DFT results

crystal; symmetry; case; method; remark; result
3C-SiC; F-43m; B on C's site next to a vacancy of C, 3C polytype, charge 0, spin 1/2, about Cs symmetry, nucleus: Si with 2 C at 1.86 to 1.87 Å and 1 B at 1.92 Å, 3.0 Å from the atom with the most spin; HSE06 hybrid DFT; -; "integrated spin magnetization in the atom's Voronoi volume 0.133 electrons; s contribution to the site's PAW-sphere spin magnetisation 0.011 electrons; PAW-sphere p spin population of the atom 0.035 electrons; d-projected spin magnetization within the atom's PAW sphere 0.008 electrons"
adsorbed methanol on the bare (111) surface of gold; -; non-dissociative adsorption, θ = 0.86 nm⁻²; vdW-DF2; "the same calculation in r2SCAN+rVV10 missed its lab check; the real surface's reconstruction is left out"; adsorption energy (negative if bound) -0.32 eV
O vacancy near an interface of the HfO2/SiO2/Si(001) stack; -; 1.8 Å into amorphous HfO2 from interface 3 (the second SiO2/HfO2 interface), site bonded to 3 Hf; HSE06 hybrid DFT; one site in one model; "net magnetic moment (spin only) in charge state 0 0.00 μ_B; minimum Hf–Hf distance across the vacancy (q = 0) 3.15 angstrom"
Si(100)-(2×1), with one Cl on each dimer atom; -; "C atom (in CH3; bonded to 3 H, and to Si of the surface) of reacted Hf(MeCp)2Me(OMe) (split into C13H17ClHfO (with Cl from the slab, with no bond to the surface) and CH3 (on Si)), coverage 0.42 per nm²"; r2SCAN ΔSCF on r2SCAN+rVV10 geometries; "not checked against measurements; other products may be lower"; "core-level C 1s binding-energy shift (relative to C bonded to 3 H and Hf in gaseous Hf(MeCp)2Me(OMe)) 0.79 eV; initial-state part of the C 1s shift (relative to C bonded to 3 H and Hf in gaseous Hf(MeCp)2Me(OMe)) 2.19 eV; final-state (screening) part of the C 1s shift (relative to C bonded to 3 H and Hf in gaseous Hf(MeCp)2Me(OMe)) -1.40 eV"
Ga at the Σ13 (431)[-111] symmetric tilt grain boundary in bcc Mo; -; one solute atom per 1.01 nm²; r2SCAN meta-GGA; not checked against measurements; free surface segregation energy E_seg (bulk Mo substitutional reference, most stable site on either fracture surface, exothermic negative) -1.56 eV
alpha-quartz silica; -; silicon-site aluminum complexed with silicon-site arsenic, total spin moment of 1 μB in the -1 charge state and 0 μB in the -2 charge state; HISS; "one charge is never the lowest (negative U); the pair isn't bound at some charges; this method missed its lab check"; "trap level Et − Ev (2−/−) 6.17 eV; trap depth Ec − Et (2−/−) 2.80 eV"
Mg ad-cluster of 4 atoms on Ir(111); -; most stable cluster geometry obtained, surface reaction not included; RPBE; the same calculation in r2SCAN+rVV10 missed its lab check; "island binding energy per atom with respect to well-separated adatoms (> 0 if bound) -0.08 eV; E_(N−1) + E1 − EN (adsorbed clusters and isolated adatom) -0.20 eV; per-atom energy with the bulk metal as zero -0.77 eV; Eb = (E_slab + n E_atom − E_cluster/slab)/n 2.11 eV; energy required to break up into separate 2- and 2-atom clusters on the surface -0.04 eV"
monoclinic gallium oxide; -; gallium-site gold, 6-coordinate Ga site, mean Ga–O bond length 2.00 Å, spin-only moments 0 μB (charge +2) and 1 μB (charge +1); HISS; "from an extrapolated curve; such barriers missed their lab check, and real ones can be far lower"; classical electron capture barrier at charge +2 from the configuration coordinate diagram 1.22 eV